Computed values

HSE06 predicts that rhombohedral LuCuO2 (No. 166) has a theoretical lowest direct bandgap of 4.08 eV and a theoretical electronic band gap E_g with SOC included of 3.90 eV. HSE06 gives RbSr10PbSb9 (Iba2) a theoretical lowest direct bandgap of 0.67 eV. HSE06 gives orthorhombic La2SiP2O2 (No. 72) a theoretical lowest direct bandgap of 2.14 eV. HSE06 predicts that tetragonal BaAg2GeTe4 (No. 121) has a theoretical lowest direct bandgap of 0.32 eV, a crystallographic density D_x of 5.88 g cm⁻³ and an E_hull (compound itself excluded from the hull) of 6 meV per atom.